Simulation summary

Q: What does r²SCAN give for KNbO3 [Amm2] (-2.4% biaxial strain in the (001) plane)?
A: The maximum first-shell K–neighbour separation r_max is 3.099 Å and the εzz (z normal to the (001) plane) is 1.805 %.

Q: What does r²SCAN give for K2ThCu2S4 [C2/m, monoclinic] (+1.5% biaxial strain in the (100) plane)?
A: The maximum first-shell K–neighbour separation r_max is 3.729 Å and the εzz (z normal to the (100) plane) is -0.773 %.